First-principles data

PbBiO₂F (No. 11), (100) face, d_slab = 12.3 Å | HISS | calculated smallest direct gap: 4.269 eV
KCuS (P63/mmc), neutral Cu vacancy, 24-atom cell | RS-DDH (remark: doubtful) | net spin moment of the cell: 0.000 μB | largest spin moment on one atom: 0.007 μB
delta-Al₃Ni₂ (No. 164), iron incorporated on the aluminum sublattice (Fe_{Al}) (11-fold site), 1 out of 18 | LDA (remark: doubtful: it includes the strain energy of another functional's geometry) | substitution energy: 2.01 eV
Hf3S4Se2, V substituting for Hf in a sheet, 1 in 12 | PBEsol | net spin moment of the cell: 1 μB | largest spin moment on one atom: 0.956 μB
Ru₅Ni₃ (No. 187), (112̄0) face, d_slab = 6.6 Å | r²SCAN | surface energy: 3.04 J/m²
CsAsS₃ (No. 71) | HSE06 | calculated band gap: 2.70 eV
C (Fd-3m), (111) surface, 10.3 Å film, hydrogen-capped | PBEsol | ionization potential: 3.58 eV
Tl₃InSc₄O₈ (No. 6) | SevenNet-l3i5+D3(BJ) (machine-learned potential) | shear modulus (Hill average): 16.69 GPa | Young's modulus (Hill average): 44.74 GPa | highest zone-centre vibration of the computed cell: 691.1 cm⁻¹ | energy of mixing from TlScO2 and InScO2 in the Ima2 structure: -2.813 meV/atom | Poisson's ratio (Hill average): 0.340 | longitudinal speed of sound in a polycrystal: 3.390 km/s
CaIn₂Ga₂ (No. 139), neutral interstitial calcium (Caᵢ), simulation box of 25 atoms | HSE12 | density of states within about 0.4 eV of the Fermi level: 0.303 states/eV per atom
CrGaS₃ (No. 36) | PET-OMat-S (machine-learned potential) (remark: doubtful: it includes the strain energy of another functional's geometry) | formation energy: -0.68 eV per atom
Pt3Al (I4/mcm), Ag substituting for Al, 1 in 8 | r²SCAN | lattice constant a: 5.522 Å | lattice constant c: 7.785 Å | mean distance from the doped site to its 12 nearest neighbours: 2.814 Å | change in volume per atom: 0.577 %
Ac₂ZnMnO₆ (No. 12), neutral fluorine interstitial (Fᵢ), relative to the pure elements, supercell of 30 atoms | r2SCAN+rVV10 (remark: doubtful: it includes the strain energy of another functional's geometry) | formation energy: 0.83 eV
RhPt₃Zn₄ (No. 123), gallium incorporated on the zinc sublattice (Ga_{Zn}), 1 out of 16 | r²SCAN | substitution energy: -0.25 eV
rhombohedral Ni3Se2 (R32), (10-10) surface, 10.3 Å film | PBEsol | work function: 4.92 eV
TaW3MoN5 (P3m1), P substituting for N (site 1 of 5), 1 in 20 | PBEsol | substitution energy: 1.39 eV
Fe4Pt4Ni (I4/mmm), (110) surface, 11.4 Å film | HISS (remark: doubtful: the run may have ended in a false, metastable or unconverged electronic or spin state) | density of states within about 0.2 eV of the Fermi level: 0.197 states/eV per atom | spin polarisation near the Fermi level: 22.52 % | largest spin moment on one atom: 3.557 μB
SrMg₂Rh (No. 160), (112̄0) face, d_slab = 11.5 Å | r²SCAN | density of states within about 0.2 eV of the Fermi level: 0.517 states/eV per atom
Ta₂Ru (No. 123), (110) face, d_slab = 4.5 Å | PET-OMAD-S (machine-learned potential) | surface energy: 2.43 J/m²
RaCa₂Sb₂ (No. 164) | N12 | bulk modulus: 30 GPa
lanthanum lutetium oxide (No. 62), titanium incorporated on the lutetium sublattice (Ti_{Lu}), 1 out of 8 | SevenNet-l3i5 (machine-learned potential) | substitution energy: 1.98 eV
La₃Pt₂NiIn₃ (No. 189), (101̄0) face, d_slab = 13.1 Å | r2SCAN+rVV10 | density of states within about 0.2 eV of the Fermi level: 0.780 states/eV per atom
D022 niobium trialuminide (No. 139), cobalt incorporated on the aluminum sublattice (Co_{Al}) (site 2 of 2), 1 out of 27 | HSE06 | substitution energy: 0.89 eV
AuSnSb₂ (No. 65) | PBEsol (remark: without LO-TO splitting) | highest zone-center phonon frequency: 141 cm⁻¹
HfZr₅B₃N₂ (No. 8) | r²SCAN | formation energy: -1.10 eV per atom
Cu2AlFeS4 (I-4) | PET-OMat-S (machine-learned potential) | volume: 18.6 Å³ per atom
Ti₃Al₇ (No. 2), tin incorporated on the aluminum sublattice (Sn_{Al}) (site 3 of 4), 1 out of 21 | PBEsol | density of states within about 0.4 eV of the Fermi level: 0.488 states/eV per atom
mitrofanovite Pt3Te4 (R-3m), (11-20) surface, 8.0 Å film | MS-B86bl | work function: 4.64 eV
EuCdSn (No. 186) | LDA+U+SOC | net magnetic moment: 2.33 μB per atom
CaIr₄Si₂ (No. 136), (001) face, d_slab = 9.6 Å | MS-B86bl | calculated band gap: 0.00 eV
MnCoP₆ (No. 12), neutral manganese monovacancy (V_{Mn}), simulation box of 32 atoms | r²SCAN | mean outward shift of the defect site's first shell of neighbours: -0.024 Å | largest shift of a host atom: 0.096 Å
Nb₆WRh (No. 139), neutral tungsten monovacancy (V_{W}), simulation box of 32 atoms | BEEF-vdW | density of states within about 0.4 eV of the Fermi level: 0.914 states/eV per atom
Ru₂B₃ (No. 194), iron incorporated on the ruthenium sublattice (Fe_{Ru}), 1 out of 16 | BEEF-vdW | density of states within about 0.4 eV of the Fermi level: 0.248 states/eV per atom